First-principles data

We ran HSE06+D3 on zincblende CdTe and found that its theoretical minimum direct band gap is 1.69 eV and its density is 5.96 g/cc. Experiment gives CdTe (F-43m) a band gap of 1.5 eV (bulk) and a density of 5.85 g/cm³ (cubic).